Computed values

Calculations on a-W50Si20N30 (at.%) with r²SCAN (remark: a learned potential made the glass; this method failed its lab check) yield a total thermal conductivity k (100 K) of 1.18 W/m·K, a total thermal conductivity k (150 K) of 1.65 W/m·K, a total thermal conductivity k (200 K) of 2.09 W/m·K, a total thermal conductivity k (250 K) of 2.54 W/m·K, a total thermal conductivity k (400 K) of 3.89 W/m·K and a total thermal conductivity k (500 K) of 4.80 W/m·K. With r²SCAN, we obtain for a-W79N21 (remark: a learned potential made the glass; some cells are partly ordered; this method failed its lab check) a total thermal conductivity k (600 K) of 9.26 W/m·K. Calculations on Mo52W33B15 amorphous alloy with r²SCAN (remark: a learned potential made the glass; this method failed its lab check) yield a total thermal conductivity k (100 K) of 2.28 W/m·K, a total thermal conductivity k (150 K) of 3.28 W/m·K, a total thermal conductivity k (200 K) of 4.24 W/m·K, a total thermal conductivity k (250 K) of 5.19 W/m·K, a total thermal conductivity k (400 K) of 8.00 W/m·K and a total thermal conductivity k (500 K) of 9.91 W/m·K. Calculations on Zr51Mo49 amorphous alloy with r²SCAN (remark: a learned potential made the glass; this method failed its lab check) yield a total thermal conductivity k (100 K) of 2.43 W/m·K, a total thermal conductivity k (150 K) of 3.44 W/m·K, a total thermal conductivity k (200 K) of 4.40 W/m·K, a total thermal conductivity k (250 K) of 5.34 W/m·K, a total thermal conductivity k (400 K) of 8.18 W/m·K and a total thermal conductivity k (500 K) of 10.1 W/m·K.